According to r2SCAN+rVV10, bare m-HfO2(001) in a rearranged geometry after 1:2 exchange of oxygen for fluorine at 0.9 O sites/nm² (1.05 nm² surface cell) (remark: a rebuilt layer, which a real surface needn't reach) has an E_VBM − E_vac for the upper half of the slab of -7.89 eV and a LUMO level of the upper half of the slab relative to vacuum of -3.05 eV.